First-principles data

GaInCuAgTe4 in I-4 by HSE06 => formation enthalpy -0.42 eV atom⁻¹